Computed values

Crystal  Symmetry  Functional  Result
NdFeCoGe2  I-4m2  PBEsol  N(E) within ~0.2 eV of EF 1.510 states/eV per atom; spin polarization P close to the Fermi level 63.08 %; maximum local spin moment 3.016 μ_B
monoclinic PtNi3GeSi3  Pm, No. 6  r2SCAN  N(E) within ~0.2 eV of EF 0.264 states/eV per atom